Calculated properties

Calculations on a Sr–Sr defect pair (Sr_La–Sr_La) in rhombohedral lanthanum aluminum oxide with HSE (remark: the host may rearrange around Sr_La–Sr_La(+2)) yield a complex binding energy for Fermi energy at the valence band edge (> 0 is attractive) of 0.20 eV.